{"formula": "CoAl3", "sg": "#166", "xc": "DFT-r2SCAN", "total magnetic moment per atom [μ_B/atom]": 0.22}